Computed values

compound, system, method, remark, result
α-cristobalite SiO2(101) with 4.9 Q³ silanols/nm², "C atom (in C8H20HfN2; bonded to 2 H, N and C; C-N 1.45 Å, C-C 1.53 Å) of the adsorbed product of the step O-Hf(NEt2)3* + H → O-Hf(NEt2)2* + HNEt2 (earlier: Hf(NEt2)4 binds at O-H and loses NEt2 as HNEt2), adsorbed at a surface density of 0.61 × 10¹⁴ per cm²", r2SCAN+rVV10, the product may have lower forms, distance from C to its nearest bonded H neighbour 1.10 Å; longest C–H bond 1.12 Å; height h above the top non-H atom of the adsorbate-free slab 3.3 Å
bare Pd(111), "C atom (in C2H5Zn; bonded to 3 H and C) of the adsorbed product of the step ZnEt2 → ZnEt* + Et*, coverage 0.95 per nm²", r2SCAN+rVV10, the product may have lower forms, distance from C to its nearest bonded H neighbour 1.09 Å; longest C–H bond 1.10 Å; bonded C–C distance 1.53 Å; height h above the top non-H atom of the adsorbate-free slab 3.7 Å